Simulation summary

The reaction [C4H10O3Si]H* + Ru(EtCp)2 → [C4H10O3Si]Ru(EtCp)* + EtCpH (Ru(EtCp)2 = bis(ethylcyclopentadienyl)ruthenium) at a full inhibitor layer of butyltrihydroxysilane (bound by Si(nBu)(OH)3 → SiC4H11O3* + ½ H2; 5.4 per nm²), less one molecule per cell, on bare copper(111) (at a gas pressure of 10 Pa, in a 1.48 nm² simulation cell) was studied in transition-state theory on r2SCAN+rVV10 (remark: not checked against measurements; from a constrained structure, not a true saddle; the reference layer relaxed to a lower form; with estimated vibrations), where its log10 A (s⁻¹), reaction from the adsorbed state, 250 °C equals 13.9 and its base-10 logarithm of the unimolecular rate constant from the adsorbed state in s⁻¹ at 250 °C equals -29.9.

Within transition-state theory on r2SCAN+rVV10, the reaction O-[C3H9Si]* + Co(iPr-amd)2 → O-Co(iPr-amd)* + [C3H9Si]iPr-amd (Co(iPr-amd)2 = bis(N,N'-diisopropylacetamidinato)cobalt) at a full inhibitor layer of (dimethylamino)trimethylsilane (bound by SiMe3(NMe2) + H* → SiC3H9* + C2H7N; 2.8 per nm²), less one molecule per cell, on amorphous SiO2 with 4.1 OH per 100 Å² of surface (at a gas pressure of 10 Pa, in a 1.45 nm² simulation cell) (remark: not checked against measurements; a higher saddle may lie on the way; an unconfirmed saddle; one patch of a glass that a learned potential made; the slab has a lower form; with estimated vibrations) is found to have a log10 A (s⁻¹), reaction from the adsorbed state, 250 °C of 11.0 and a base-10 logarithm of the unimolecular rate constant from the adsorbed state in s⁻¹ at 250 °C of -20.7.